Calculated properties

1. CdNi2Cl6, 2D slab: PBEsol ionization energy 6.58 eV